Relaxed structures from a DFT study of As on Al's site at the Al core of the 90° Shockley partial in AlAs (F-43m)

They can include metastable forms and reference structures, such as a clean host or a free molecule. Learned potentials proposed many of the starting structures, and made any amorphous part.

The defect in the dipole's cell (Al287As289, charge +2), relaxed in r2SCAN:
576
Lattice="19.6482 -19.728 0.0167 22.0094 19.728 -0.0284 0 0 16.0645" pbc="T T T"
Al 22.73 -16.021 0.012
Al 18.006 -12.733 0.009
As 10.99 -10.269 0.021
As 17.977 -10.266 0.007
Al 20.302 -9.453 0.004
As 20.343 -6.988 0.004
As 27.229 -7.004 0.001
Al 22.664 -6.164 0.001
Al 29.539 -6.22 0.022
Al 8.609 -6.134 0.013
As 29.606 -3.753 0.018
As 36.277 -3.8 -0.008
As 8.509 -3.672 0.013
As 15.856 -3.696 0.001
As 22.798 -3.698 -0.001
Al 3.81 -2.865 0.009
Al 18.227 -2.883 -0.001
As 18.608 -0.435 -0.004
Al 1.098 0.419 0.012
Al 7.947 0.417 0.042
As 35.476 2.831 0.009
As 21.211 2.879 -0.006
As 14.395 3.013 -0.002
Al 16.747 3.739 0.004
Al 23.545 3.72 -0.007
Al 37.801 3.708 -0.015
As 30.655 6.116 0.039
As 16.737 6.176 0.007
As 23.643 6.176 -0.001
Al 19.05 6.992 0.001
Al 25.974 6.991 0.005
Al 32.992 6.968 0.003
As 12.157 9.42 -0.01
As 19.062 9.442 0.007
As 26.003 9.454 0
Al 14.459 10.217 0.028
Al 21.367 10.278 -0.003
Al 28.33 10.278 0.011
As 21.321 12.738 -0.008
As 28.299 12.745 -0.007
Al 16.721 13.481 -0.003
Al 23.63 13.565 -0.012
As 23.51 16.024 -0.025
Al 18.884 16.828 -0.023
As 3.438 -0.418 0.071
Al 30.642 3.633 0.099
As 14.431 12.66 0.075
Al 31.922 -3.023 0.231
As 13.951 0.614 0.207
As 32.478 -0.614 0.744
Al 11.436 0.613 1.486
As 34.779 -0.619 1.75
As 12.238 -3.597 1.855
As 28.853 -0.477 1.943
Al 24.386 0.43 1.936
As 10.976 2.961 1.906
As 16.978 -16.843 2.012
Al 19.29 -16.012 2.017
As 19.173 -13.554 2.015
As 26.061 -13.523 1.99
Al 14.48 -12.764 2.019
Al 21.483 -12.735 2.013
As 14.477 -10.279 2.013
As 21.451 -10.276 2.011
As 28.337 -10.277 1.997
Al 16.813 -9.451 2.017
Al 30.651 -9.526 2.011
Al 9.828 -9.409 2.033
Al 23.757 -9.449 2.01
As 30.644 -7.094 2.016
As 16.858 -6.975 2.021
As 23.79 -6.992 2.009
As 9.835 -6.912 2.021
Al 19.2 -6.167 2.013
Al 26.1 -6.187 2.006
Al 12.185 -6.093 1.951
As 5.029 -3.67 2.026
As 19.338 -3.7 2.018
As 26.199 -3.725 2.001
Al 35.15 -3.051 2.018
Al 14.659 -2.853 1.961
Al 21.682 -2.863 2.003
Al 28.506 -2.936 2.017
As 15.253 -0.388 2.035
As 22.031 -0.412 1.99
Al 39.32 0.433 1.968
Al 17.584 0.452 2.003
As 4.227 2.871 1.999
As 17.79 2.89 2.024
As 24.704 2.878 1.992
Al 34.201 3.585 2.02
Al 20.107 3.721 2.009
Al 27.072 3.683 2.003
Al 6.483 3.762 1.966
Al 13.241 3.808 2.033
As 34.151 6.082 2.003
As 13.302 6.228 1.997
As 20.184 6.172 2.01
As 27.146 6.151 2.009
Al 8.704 7.015 1.958
Al 15.614 6.991 2.022
Al 22.499 7.007 2.008
As 15.614 9.428 2.032
As 29.515 9.447 2.021
As 22.525 9.465 2.007
Al 17.912 10.253 2.016
Al 24.844 10.292 2.007
As 17.868 12.704 2.016
As 24.811 12.756 2
Al 20.158 13.547 2.002
Al 27.131 13.592 2.004
As 20.037 16.005 1.986
Al 22.324 16.849 1.982
As 21.989 19.304 1.984
Al 32.934 -6.311 2.124
Al 7.349 -2.796 2.056
Al 4.64 0.426 2.051
Al 29.491 6.961 2.05
As 7.033 -0.344 2.17
As 31.769 2.781 2.155
As 32.891 -3.875 2.267
Al 31.083 0.411 2.479
As 11.832 -0.415 3.69
Al 11.178 -2.806 3.929
As 38.116 -0.424 3.918
Al 27.708 0.415 3.899
Al 35.739 0.417 3.886
As 20.442 -16.85 4.023
Al 22.741 -16.021 4.027
As 15.679 -13.564 4.022
As 22.628 -13.566 4.021
Al 18.005 -12.738 4.022
Al 24.923 -12.74 4.016
As 10.993 -10.275 4.034
As 17.98 -10.273 4.021
As 24.884 -10.29 4.016
Al 20.303 -9.456 4.019
Al 27.186 -9.495 4.009
Al 13.318 -9.407 4.014
As 27.186 -7.057 4.015
As 20.345 -6.993 4.018
As 13.338 -6.91 3.993
Al 29.501 -6.344 4.024
Al 22.662 -6.165 4.015
Al 15.691 -6.112 4.013
Al 8.68 -6.02 4.035
As 29.493 -3.924 4.008
As 36.284 -3.775 4.048
As 22.79 -3.704 4.011
As 15.793 -3.618 4.02
As 8.705 -3.496 4.036
Al 3.79 -2.872 4.024
Al 18.193 -2.857 4.018
Al 25.11 -2.88 4.006
As 3.447 -0.42 4.014
As 25.405 -0.424 3.978
Al 1.123 0.425 3.996
Al 20.913 0.427 4.015
As 28.219 2.838 4.033
As 14.347 2.888 3.994
As 21.218 2.877 4.014
As 35.454 2.859 4.008
As 7.565 3.01 3.996
Al 16.65 3.712 4.029
Al 23.552 3.714 4.004
Al 37.797 3.701 3.986
Al 9.853 3.791 3.982
As 9.86 6.228 3.954
As 16.731 6.159 4.027
As 23.654 6.176 4.01
Al 12.156 7.012 4.014
Al 19.039 6.983 4.02
Al 25.985 7.003 4.014
Al 32.994 6.959 4.018
As 12.154 9.445 4.014
As 19.058 9.434 4.019
As 26.025 9.474 4.012
Al 14.467 10.207 4.049
Al 21.361 10.273 4.016
Al 28.356 10.317 4.021
As 21.317 12.731 4.009
As 28.359 12.806 4.007
Al 16.723 13.497 4.032
Al 23.623 13.559 4.005
As 23.497 16.017 3.992
Al 18.881 16.85 3.985
As 18.546 -0.41 4.063
Al 14.088 0.444 4.074
As 30.652 6.11 4.082
As 14.449 12.64 4.09
Al 30.628 3.627 4.151
Al 31.703 -3.048 4.27
Al 8.032 0.61 4.269
As 31.19 -0.628 4.805
Al 10.354 0.613 5.379
As 28.878 -0.624 5.78
As 34.808 -0.483 5.926
Al 39.301 0.422 5.935
As 10.992 2.932 5.941
As 16.959 -16.851 6.024
Al 19.278 -16.022 6.03
As 19.164 -13.561 6.033
As 26.063 -13.524 6.035
Al 14.515 -12.722 6.03
Al 21.477 -12.743 6.031
As 21.443 -10.282 6.03
As 28.341 -10.28 6.015
As 14.492 -10.249 6.018
Al 23.749 -9.459 6.022
Al 30.649 -9.508 6.043
Al 9.83 -9.409 6.041
Al 16.823 -9.43 6.022
As 16.861 -6.958 6.013
As 23.774 -7.005 6.025
As 9.84 -6.913 6.037
Al 19.202 -6.159 6.022
Al 26.085 -6.217 6.025
Al 12.185 -6.071 6.021
As 26.158 -3.765 6.023
As 5.006 -3.703 6.023
As 19.336 -3.698 6.019
As 12.245 -3.574 6.022
Al 28.469 -3.044 6.006
Al 21.679 -2.865 6.018
Al 35.127 -2.947 6.037
Al 7.314 -2.811 6.033
As 22.025 -0.416 6.018
Al 24.353 0.442 5.999
As 4.217 2.876 6.023
As 17.76 2.869 6.029
As 24.685 2.888 6.019
Al 13.268 3.746 6.011
Al 20.078 3.704 6.019
Al 27.04 3.705 6.018
Al 6.484 3.758 6.032
As 13.297 6.187 6.008
As 20.181 6.161 6.024
As 27.136 6.168 6.028
As 34.199 6.162 6.025
Al 8.713 7.006 5.98
Al 15.6 6.983 6.038
Al 22.495 6.995 6.019
As 22.522 9.454 6.021
As 29.512 9.463 6.035
Al 17.914 10.243 6.029
Al 24.84 10.278 6.019
As 17.879 12.69 6.028
As 24.801 12.74 6.011
Al 20.161 13.555 6.015
Al 27.12 13.569 6.01
As 20.038 16.017 5.996
Al 22.327 16.858 5.998
As 22.006 19.317 5.972
As 30.643 -7.071 6.052
Al 32.944 -6.302 6.11
Al 14.654 -2.797 6.065
As 6.749 -0.411 6.1
Al 4.472 0.417 6.062
Al 17.385 0.429 6.077
Al 34.279 3.697 6.051
Al 29.479 6.983 6.065
As 15.613 9.423 6.054
As 32.91 -3.863 6.197
As 15 -0.35 6.189
As 31.948 2.833 6.174
Al 32.597 0.454 6.49
As 10.222 -0.41 7.667
Al 10.827 -2.792 7.934
As 25.555 -0.418 7.95
Al 27.943 0.42 7.913
Al 35.964 0.397 7.887
As 20.433 -16.852 8.04
Al 22.73 -16.021 8.043
As 15.681 -13.554 8.042
As 22.632 -13.56 8.038
Al 18.005 -12.726 8.042
Al 24.92 -12.7 8.031
As 17.974 -10.257 8.038
As 24.899 -10.252 8.031
Al 27.209 -9.459 8.024
Al 13.324 -9.43 8.031
Al 20.3 -9.447 8.037
As 13.365 -6.952 8.007
As 20.337 -6.982 8.036
As 27.231 -7.005 8.033
Al 22.659 -6.16 8.033
Al 8.608 -6.131 8.048
Al 15.712 -6.145 8.031
As 36.278 -3.797 8.025
As 8.515 -3.673 8.048
As 15.846 -3.683 8.03
As 22.79 -3.695 8.03
Al 3.811 -2.864 8.041
Al 18.21 -2.868 8.033
Al 25.116 -2.865 8.023
As 18.582 -0.425 8.026
As 38.268 -0.434 7.975
Al 1.099 0.419 8.044
Al 20.905 0.429 8.013
As 35.477 2.832 8.041
As 7.628 2.878 8.009
As 21.206 2.878 8.029
As 28.248 2.859 8.004
As 14.418 3.015 8.024
Al 23.538 3.719 8.026
Al 37.802 3.71 8.017
Al 9.876 3.77 7.952
Al 16.7 3.771 8.035
As 9.857 6.209 7.98
As 16.763 6.206 8.041
As 23.642 6.175 8.032
Al 12.158 6.99 8.015
Al 19.061 7.011 8.034
Al 25.973 6.99 8.037
Al 32.992 6.971 8.036
As 12.157 9.424 8.023
As 19.072 9.458 8.039
As 26.003 9.453 8.033
Al 21.373 10.287 8.029
Al 28.33 10.278 8.044
As 21.325 12.745 8.024
As 28.299 12.744 8.026
Al 16.722 13.484 8.03
Al 23.633 13.569 8.02
As 23.512 16.027 8.007
Al 18.885 16.83 8.009
As 10.99 -10.266 8.054
Al 29.541 -6.224 8.056
As 29.607 -3.756 8.051
As 3.438 -0.417 8.102
Al 7.928 0.406 8.065
Al 30.641 3.634 8.131
As 30.655 6.116 8.071
Al 14.459 10.221 8.062
As 14.432 12.664 8.107
Al 31.923 -3.023 8.263
Al 13.976 0.624 8.297
As 32.479 -0.615 8.776
Al 11.643 0.608 9.378
As 34.78 -0.619 9.782
As 12.253 -3.579 9.886
As 10.97 2.931 9.948
As 16.979 -16.842 10.045
Al 19.291 -16.011 10.049
As 19.173 -13.552 10.046
As 26.066 -13.527 10.022
Al 21.484 -12.735 10.045
As 14.476 -10.275 10.044
As 21.451 -10.275 10.041
As 28.338 -10.279 10.029
Al 30.654 -9.53 10.046
Al 23.758 -9.449 10.041
As 23.789 -6.991 10.039
Al 19.194 -6.16 10.047
Al 26.099 -6.188 10.037
Al 12.187 -6.069 9.982
As 26.197 -3.725 10.031
Al 21.673 -2.86 10.036
Al 28.505 -2.937 10.048
Al 14.687 -2.818 10.019
As 28.852 -0.477 9.972
As 22.023 -0.41 10.017
Al 24.379 0.43 9.966
Al 39.323 0.433 10.002
As 4.225 2.869 10.029
As 17.781 2.875 10.039
As 24.703 2.879 10.023
Al 20.087 3.714 10.039
Al 27.07 3.683 10.034
Al 6.482 3.756 9.991
Al 13.227 3.808 9.992
As 34.152 6.083 10.034
As 13.301 6.235 10.039
As 20.187 6.169 10.041
As 27.146 6.151 10.041
Al 8.711 7.013 9.985
Al 15.609 6.996 10.044
Al 22.498 7.005 10.04
As 22.526 9.464 10.039
Al 17.913 10.257 10.047
Al 24.844 10.291 10.039
As 17.87 12.708 10.049
As 24.811 12.755 10.032
Al 20.16 13.55 10.034
Al 27.131 13.591 10.035
As 20.039 16.007 10.019
Al 22.325 16.851 10.014
As 21.994 19.306 10.019
Al 14.48 -12.761 10.051
Al 9.829 -9.405 10.066
Al 16.81 -9.441 10.05
As 30.646 -7.097 10.051
As 16.851 -6.963 10.056
As 9.84 -6.909 10.053
As 5.029 -3.672 10.057
As 19.328 -3.693 10.051
Al 35.151 -3.051 10.051
Al 7.35 -2.797 10.086
As 15.279 -0.424 10.116
Al 4.64 0.425 10.084
Al 17.552 0.421 10.061
Al 34.201 3.586 10.052
Al 29.491 6.962 10.082
As 15.616 9.434 10.065
As 29.517 9.448 10.053
Al 32.935 -6.311 10.157
As 7.025 -0.348 10.204
As 31.769 2.781 10.186
As 32.892 -3.875 10.3
Al 31.082 0.411 10.508
As 11.783 -0.397 11.698
Al 11.183 -2.776 11.95
As 38.116 -0.425 11.95
Al 27.709 0.415 11.928
Al 35.739 0.417 11.918
Al 24.924 -12.741 12.044
As 24.884 -10.291 12.047
Al 20.303 -9.456 12.049
Al 27.186 -9.496 12.039
Al 13.317 -9.407 12.045
As 27.186 -7.057 12.046
As 20.344 -6.993 12.047
As 13.336 -6.91 12.023
Al 22.662 -6.165 12.045
As 29.492 -3.924 12.04
As 22.789 -3.704 12.04
Al 25.11 -2.88 12.036
As 25.406 -0.424 12.006
Al 1.129 0.424 12.033
Al 14.046 0.429 12.041
As 14.334 2.877 11.987
As 21.222 2.878 12.042
As 35.455 2.859 12.04
As 7.56 3.009 12.027
Al 16.636 3.704 12.025
Al 23.554 3.716 12.035
Al 37.797 3.701 12.018
Al 9.85 3.793 11.963
As 9.857 6.231 11.99
As 16.729 6.153 12.049
As 23.655 6.178 12.043
Al 12.155 7.006 12.043
Al 19.036 6.98 12.044
Al 25.986 7.003 12.046
Al 32.994 6.959 12.05
As 26.025 9.475 12.044
Al 21.361 10.272 12.046
As 21.317 12.73 12.041
As 28.359 12.806 12.038
Al 23.623 13.559 12.037
As 23.498 16.017 12.024
Al 18.881 16.85 12.017
As 20.444 -16.85 12.055
Al 22.743 -16.023 12.058
As 15.679 -13.564 12.053
As 22.629 -13.567 12.053
Al 18.005 -12.738 12.052
As 10.993 -10.276 12.066
As 17.979 -10.273 12.05
Al 29.501 -6.343 12.056
Al 15.691 -6.118 12.066
Al 8.68 -6.018 12.062
As 36.284 -3.776 12.081
As 15.793 -3.63 12.08
As 8.709 -3.497 12.066
Al 3.791 -2.873 12.054
Al 18.191 -2.856 12.059
As 3.456 -0.419 12.055
As 18.583 -0.413 12.105
Al 20.937 0.428 12.059
As 28.22 2.838 12.064
As 30.652 6.109 12.113
As 12.154 9.44 12.056
As 19.058 9.432 12.05
Al 14.466 10.206 12.08
Al 28.356 10.318 12.052
As 14.449 12.639 12.125
Al 16.723 13.496 12.065
Al 30.628 3.627 12.182
Al 31.703 -3.048 12.301
Al 8.024 0.61 12.296
As 31.19 -0.628 12.835
Al 10.352 0.617 13.379
As 28.879 -0.623 13.811
As 14.493 -10.252 14.049
As 28.338 -10.276 14.049
Al 28.469 -3.043 14.037
As 34.807 -0.484 13.958
Al 24.369 0.441 14.035
Al 39.301 0.421 13.967
As 10.962 2.935 13.958
As 17.766 2.885 14.04
Al 13.232 3.721 13.968
Al 20.095 3.711 14.046
Al 27.043 3.706 14.05
As 13.3 6.163 14.05
Al 8.708 7.011 14.006
As 24.801 12.739 14.044
Al 20.16 13.552 14.047
Al 27.119 13.568 14.04
As 20.038 16.014 14.029
Al 22.326 16.857 14.03
As 22.006 19.315 14.005
As 16.959 -16.852 14.056
Al 19.279 -16.023 14.062
As 19.164 -13.563 14.063
As 26.061 -13.524 14.069
Al 14.515 -12.725 14.062
Al 21.477 -12.744 14.061
As 21.443 -10.284 14.06
Al 23.749 -9.46 14.052
Al 30.647 -9.505 14.076
Al 9.829 -9.412 14.073
Al 16.826 -9.442 14.058
As 30.642 -7.069 14.085
As 16.869 -6.974 14.053
As 23.775 -7.005 14.056
As 9.836 -6.917 14.068
Al 32.943 -6.302 14.143
Al 19.208 -6.167 14.056
Al 26.085 -6.217 14.056
Al 12.182 -6.086 14.051
As 26.159 -3.765 14.053
As 5.004 -3.703 14.055
As 19.346 -3.705 14.051
As 12.225 -3.588 14.051
Al 14.624 -2.851 14.122
Al 21.689 -2.868 14.052
Al 35.126 -2.948 14.069
Al 7.313 -2.821 14.055
As 6.769 -0.415 14.148
As 22.048 -0.42 14.056
Al 4.484 0.416 14.104
Al 17.465 0.454 14.112
As 4.219 2.875 14.058
As 24.689 2.888 14.051
Al 34.278 3.696 14.083
Al 6.483 3.759 14.058
As 20.178 6.164 14.054
As 27.138 6.168 14.06
As 34.199 6.161 14.057
Al 15.6 6.973 14.056
Al 22.496 6.996 14.051
Al 29.48 6.983 14.097
As 15.611 9.414 14.086
As 22.521 9.454 14.053
As 29.511 9.462 14.067
Al 17.911 10.237 14.059
Al 24.84 10.278 14.051
As 17.877 12.685 14.061
As 32.909 -3.863 14.23
As 15.034 -0.353 14.201
As 31.947 2.833 14.205
Al 32.596 0.453 14.521
As 10.284 -0.408 15.705
Al 27.95 0.42 15.947
Al 35.963 0.397 15.918
As 13.366 -6.961 16.038
Al 10.825 -2.819 15.971
As 25.565 -0.419 15.986
As 38.265 -0.436 16.006
Al 20.934 0.429 16.047
As 7.628 2.882 16.045
As 28.25 2.859 16.037
Al 9.864 3.788 15.956
As 9.851 6.218 16.014
Al 12.153 6.988 16.041
As 20.433 -16.852 16.073
As 15.681 -13.557 16.074
As 22.63 -13.56 16.071
Al 24.916 -12.699 16.062
As 24.896 -10.251 16.063
Al 27.206 -9.457 16.057
Al 13.325 -9.439 16.063
Al 15.716 -6.167 16.065
Al 25.122 -2.866 16.056
